{"compound": "TiNb", "space_group": "Pmmn", "method": "PBE", "density of states at the Fermi level [states/eV per atom]": 1.031}
{"compound": "cubic indium digermanate", "system": "-1% biaxial strain in the (110) plane", "method": "r2SCAN", "electron band mass [m₀]": 0.23}
{"compound": "GeNi2Si", "space_group": "P21/m", "system": "at 2 GPa", "method": "PET-MAD-S 1.6 (machine-learned potential)", "atomic volume [Å³/atom]": 12.5}
{"compound": "AsMgPSn", "space_group": "R3m", "method": "PET-MAD-S 1.6 (machine-learned potential)", "formation enthalpy [eV per atom]": -0.31}